With DFT (r2SCAN), we obtain for orthorhombic ScNi5Zn7 [Imm2] a Re(ε) at 633 nm of -6.8 and an imaginary relative permittivity (2nk) at 633 nm of 19. With DFT (r2SCAN), we obtain for hexagonal CaLaPt8Ga2 [P6/mmm] a Re(ε) at 633 nm of -6.9 and an imaginary relative permittivity (2nk) at 633 nm of 21. Calculations on hexagonal YV6Sn4Ge2 [P6/mmm] with DFT (r2SCAN) yield a Re(ε) at 633 nm of 7.5 and an imaginary relative permittivity (2nk) at 633 nm of 21. Calculations on cubic Ca2Pt6B [Fm-3m] with DFT (r2SCAN) yield a Re(ε) at 633 nm of -5.2 and an imaginary relative permittivity (2nk) at 633 nm of 30. Calculations on cubic MgNiRhSb [F-43m] with DFT (r2SCAN) yield a Re(ε) at 633 nm of 5.3 and an imaginary relative permittivity (2nk) at 633 nm of 11. Calculations on hexagonal La3NiIr2Zn3 [P-62m] with DFT (r2SCAN) yield a Re(ε) at 633 nm of -1.3 and an imaginary relative permittivity (2nk) at 633 nm of 25. With DFT (r2SCAN), we obtain for tetragonal Pd5ZnAs [P4/mmm] a Re(ε) at 633 nm of -5.0 and an imaginary relative permittivity (2nk) at 633 nm of 24. With DFT (r2SCAN), we obtain for BaTaS3 [P63/mmc] a Re(ε) at 633 nm of 8.2 and an imaginary relative permittivity (2nk) at 633 nm of 1.1. Calculations on hexagonal YVGe3 [P6_3/mmc] with DFT (r2SCAN) yield a Re(ε) at 633 nm of 21 and an imaginary relative permittivity (2nk) at 633 nm of 29. Calculations on orthorhombic Mg3RhIn2 [Cmmm] with DFT (r2SCAN) yield a Re(ε) at 633 nm of -17 and an imaginary relative permittivity (2nk) at 633 nm of 15. Calculations on La4PtAsTe2 [P2/m] with r2SCAN+rVV10 yield a Re(ε) at 633 nm of 6.6 and an imaginary relative permittivity (2nk) at 633 nm of 4.2. Calculations on Th2Ni4ZnSi3 [P-4m2] with DFT (r2SCAN) yield a Re(ε) at 633 nm of 1.9 and an imaginary relative permittivity (2nk) at 633 nm of 19. With DFT (r2SCAN), we obtain for CsCl-type LuPd a Re(ε) at 633 nm of -9.0 and an imaginary relative permittivity (2nk) at 633 nm of 5.1. Calculations on tetragonal SrPt4Si4 [I4/m] with DFT (r2SCAN) yield a Re(ε) at 633 nm of 13 and an imaginary relative permittivity (2nk) at 633 nm of 8.9. With DFT (r2SCAN), we obtain for hexagonal NiCu15 [P-6m2] a Re(ε) at 633 nm of -12 and an imaginary relative permittivity (2nk) at 633 nm of 14. With DFT (r2SCAN), we obtain for tetragonal Pd4Pt4In [I4/mmm] a Re(ε) at 633 nm of -15 and an imaginary relative permittivity (2nk) at 633 nm of 18. Calculations on monoclinic Mg3BiN [C2/m] with DFT (r2SCAN) yield a Re(ε) at 633 nm of -1.9 and an imaginary relative permittivity (2nk) at 633 nm of 11. Calculations on V2W5 [C2/m] with DFT (r2SCAN) yield a Re(ε) at 633 nm of -0.99 and an imaginary relative permittivity (2nk) at 633 nm of 24. Calculations on rhombohedral Y4S3 [R-3m] with r2SCAN+rVV10 yield a Re(ε) at 633 nm of -9.5 and an imaginary relative permittivity (2nk) at 633 nm of 8.6. Calculations on trigonal Y3As2Se [P-3m1] with DFT (r2SCAN) yield a Re(ε) at 633 nm of 7.6 and an imaginary relative permittivity (2nk) at 633 nm of 2.8. With DFT (r2SCAN), we obtain for hexagonal Zr3PdCu2Al3 [P-62m] a Re(ε) at 633 nm of 0.41 and an imaginary relative permittivity (2nk) at 633 nm of 20. Calculations on tetragonal YSnGe2 [P4/mmm] with DFT (r2SCAN) yield a Re(ε) at 633 nm of -19 and an imaginary relative permittivity (2nk) at 633 nm of 24. With DFT (r2SCAN), we obtain for tetragonal Ta2MoCo9 [P4/mmm] a Re(ε) at 633 nm of 11 and an imaginary relative permittivity (2nk) at 633 nm of 50. With DFT (r2SCAN), we obtain for Sc2Pd2Ga3 [C2/m] a Re(ε) at 633 nm of -5.2 and an imaginary relative permittivity (2nk) at 633 nm of 15. With DFT (r2SCAN), we obtain for rhombohedral Ca4ScNb3N8 [R-3m] a Re(ε) at 633 nm of 5.8 and an imaginary relative permittivity (2nk) at 633 nm of 0.58. With DFT (r2SCAN), we obtain for Mg4Ag2In5 [P2/m] a Re(ε) at 633 nm of -32 and an imaginary relative permittivity (2nk) at 633 nm of 18. With DFT (r2SCAN), we obtain for NbAlB4 [P6/mmm] a Re(ε) at 633 nm of 6.1 and an imaginary relative permittivity (2nk) at 633 nm of 25. Calculations on orthorhombic Sr2Pd3Bi4 [Fmmm] with r2SCAN+rVV10 yield a Re(ε) at 633 nm of 1.2 and an imaginary relative permittivity (2nk) at 633 nm of 17. Calculations on orthorhombic Ag3Zn4 [Immm] with DFT (r2SCAN) yield a Re(ε) at 633 nm of -16 and an imaginary relative permittivity (2nk) at 633 nm of 14. With r2SCAN+rVV10, we obtain for monoclinic Y4GeSb2As [P2/m] a Re(ε) at 633 nm of 3.4 and an imaginary relative permittivity (2nk) at 633 nm of 8.3. Calculations on AgBi3 [Imm2] with r2SCAN+rVV10 yield a Re(ε) at 633 nm of -14 and an imaginary relative permittivity (2nk) at 633 nm of 24. With DFT (r2SCAN), we obtain for orthorhombic ScNi4Ga [Cmmm] a Re(ε) at 633 nm of -7.3 and an imaginary relative permittivity (2nk) at 633 nm of 20.